Simulation summary

crystal	symmetry	method	magnetization M [μB per atom]
Ba$_{2}$ZrTiS$_{6}$	P6$_{3}$mc, no. 186	r2SCAN+rVV10	0.00
MnCuSn	P6$_{3}$mc, no. 186	DFT-r2SCAN	1.35
KBe$_{2}$AlF$_{8}$	C2/m, no. 12	DFT-r2SCAN	0.00
Cs$_{2}$BiCuCl$_{6}$	P4mm, no. 99	HSEsol	0.00